Computed values

MoReS4 (P-6m2, #187) (at 0.5 GPa) was studied in r2SCAN+rVV10, where its change in volume equals -1.148 %.
Within r2SCAN, tetragonal bismuth titanate (at 5 GPa) is found to have a change in volume of -3.298 %.
1T-niobium disulphide (at 0.5 GPa) was studied in r2SCAN+D3(BJ), where its change in volume equals -1.215 %.
BaYMn4P4 (P4/mmm, #123) (at 6 GPa) was studied in PBEsol, where its change in volume equals -4.667 %.
Within r2SCAN, Pt2In (P63/mmc) (at 5 GPa) is found to have a change in volume of -2.455 %.
Within r2SCAN, Mg2In3MnS8 (R-3m) (at 1 GPa) is found to have a change in volume of -1.322 %.
chalcopyrite cadmium silicon arsenide (I-42d, #122) (at 4 GPa) was studied in HSE06, where its change in volume equals -5.019 %.
Within r2SCAN, Sr3Pb3N2Bi2 (P-3m1, #164) (at 4 GPa) is found to have a change in volume of -8.729 %.
Within r2SCAN, Hf8Zn (I4/mmm, #139) (at 1 GPa) is found to have a change in volume of -0.924 %.
Within r2SCAN+rVV10, C2GeSi (R3m, #160) (at 8 GPa) is found to have a change in volume of -6.950 %.
Cd7S5SeTe (R3m, #160) (at 4.5 GPa) was studied in r2SCAN, where its change in volume equals -5.156 %.
Ge2SiC (R-3m, #166) (at 0.5 GPa) was studied in r2SCAN+rVV10, where its change in volume equals -0.551 %.
NbCo3 (I4/mmm) (at 3 GPa) was studied in PBEsol, where its change in volume equals -1.237 %.
Within r2SCAN+D3(BJ), C4H12F4O2Se2Sn2 (P-1, #2) (at 4 GPa) is found to have a change in volume of -16.56 %.
Within HSE06, AgAl3Bi2Se2 (P-4m2, #115) (at 1 GPa) is found to have a change in volume of -1.948 %.
Ti5WMn4 (P4/mmm, #123) (at 8 GPa) was studied in r2SCAN, where its change in volume equals -3.786 %.
Within r2SCAN, Fe5GaIn2 (P4/mmm, #123) (at 5 GPa) is found to have a change in volume of -3.927 %.
InGaNSb (P3m1, #156) (at 3 GPa) was studied in r2SCAN, where its change in volume equals -4.949 %.
Within HSE06+D3, Hf2SnS2Se4 (P3m1, #156) (at 1 GPa) is found to have a change in volume of -4.107 %.
Within r2SCAN, Au2InBi2 (P63/mmc, #194) (at 4 GPa) is found to have a change in volume of -4.673 %.
Within HSE06+D3, C4H8N2O4 (C2/m, #12) (at 2 GPa) is found to have a change in volume of -7.080 %.
Within r2SCAN, V4W (R-3m, #166) (at 3 GPa) is found to have a change in volume of -1.344 %.
C3H20Cl2N2O5Pt (P-1, #2) (at 0.5 GPa) was studied in r2SCAN+D3(BJ), where its change in volume equals -3.084 %.
Within HSE06, BiF3 (P63/mmc) (at 10 GPa) is found to have a change in volume of -6.575 %.